First-principles data

ωB97X-D3(BJ) gives gaseous EtC≡CEt⁺ (doublet, cation of: 3-hexyne) a shortest C–H bond length of 1.098 Å, a largest bond distance r(C–H) of 1.114 Å, a shortest C–C bond length of 1.252 Å and a greatest internuclear distance between two C atoms bonded to each other of 1.531 Å.
ωB97X-D3(BJ) gives gaseous MeN=CH2 (name: N-methylmethanimine) a shortest C–H bond length of 1.090 Å, a largest bond distance r(C–H) of 1.099 Å, a shortest C–N bond length of 1.259 Å and a largest bond distance r(C–N) of 1.451 Å.
ωB97X-D3(BJ) predicts that gaseous CH2NMe2⁺ (singlet, cation of: dimethylaminomethyl radical) has a shortest C–H bond length of 1.085 Å, a largest bond distance r(C–H) of 1.090 Å, a shortest C–N bond length of 1.270 Å and a largest bond distance r(C–N) of 1.474 Å.
ωB97X-D3(BJ) gives gaseous n-C5H12⁺ (doublet, cation of: pentane) a shortest C–H bond length of 1.098 Å, a largest bond distance r(C–H) of 1.129 Å, a shortest C–C bond length of 1.480 Å and a greatest internuclear distance between two C atoms bonded to each other of 1.828 Å.
ωB97X-D3(BJ) gives gaseous tBu⁻ (singlet, anion of: tert-butyl radical) (remark: the ion is at best metastable) a shortest C–H bond length of 1.108 Å, a largest bond distance r(C–H) of 1.140 Å and a d(C–C) of 1.514 Å.
ωB97X-D3(BJ) predicts that gaseous MeCp (name: methylcyclopentadienyl radical) has a shortest C–H bond length of 1.091 Å, a largest bond distance r(C–H) of 1.104 Å, a shortest C–C bond length of 1.363 Å and a greatest internuclear distance between two C atoms bonded to each other of 1.491 Å.